| crystal | symmetry | case | method | remark | result |
|---|---|---|---|---|---|
| SnSrTl₂Te₄ | I-42m | - | PBEsol | - | elastic constant C44 3.50 GPa; Poisson's ratio from the Hill-averaged bulk and shear moduli 0.380; longitudinal wave velocity of the polycrystalline aggregate 2.134 km s⁻¹; v_t (polycrystal) 0.939 km s⁻¹; Θ_D (elastic) 98.91 K |
| In₄P₃As | Amm2 | - | HSE06 | - | theoretical direct band gap 1.088 eV |
| As2SSe2 | R-3m | -3% biaxial strain in the (0001) plane | vdW-DF-cx | - | volume per atom 21.5 Å³ per atom |
| CuMoHf₂ | Fm-3m | cell parameters taken from Hf₂MoPd | sX-LDA | - | theoretical E_g 0.00 eV |
| AlMo₅ | P2/m | - | LDA | - | electronic density of states near the Fermi level (within about 0.4 eV) 0.865 states/eV per atom |
| Sn₂CGe | P3m1 | - | PET-MAD-S 1.6 (machine-learned potential) | without LO-TO splitting | highest Γ-point phonon frequency 586 cm-1 |
| InAuTi₄C₂ | P-6m2 | - | HISS | - | volume per atom 14.1 Å³ per atom |
| SrBaNI | P-3m1 | - | vdW-DF-cx | without LO-TO splitting | highest Γ-point phonon frequency 411 cm-1 |
| Ga₂TeSSe | Cc | - | HSE06 | - | theoretical E_g 2.55 eV |
| Y₂SiMoO₈ | I-4 | - | r2SCAN | without LO-TO splitting | highest Γ-point phonon frequency 896 cm-1 |
| Be₂BaAs₂ | I4/mmm | - | LDA | doubtful: the gap is so narrow that the bands may be crossed or inverted | theoretical direct band gap 0.132 eV |
| Ge2SeS | Pmc21 | - | r2SCAN-L | doubtful: it includes the strain energy of another functional's geometry | E_f -0.26 eV/atom |